Computed values

PBEsol run on Sn2GeSeTe2 (space group P3m1) finished: theoretical bandgap = 0.38 eV
PBEsol run on Li2TaNbO6 (lithium tantalum niobium oxide) (space group R3), point defect Ta_Li^0 (site 2 of 2), cell size N_atoms = 40 finished: mean outward displacement of first-shell atoms from the defect site = -0.025 angstrom, largest displacement of a host atom = 0.178 angstrom
PBE run on HfSnO4 (hafnium tin oxide) (space group Cmmm), point defect Cl_O (next to 2 Hf and 1 Sn), 1 in every 16 substituted finished: theoretical largest eigenvalue gap in the neighborhood of the Fermi level = 1.665 eV, theoretical gap between the highest occupied and lowest unoccupied levels = 0.000 eV
PBE run on NiAs-type nickel monotelluride (space group P63/mmc), (10-10) surface plane, film 13.8 angstroms in thickness finished: specific surface energy = 0.44 J/m^2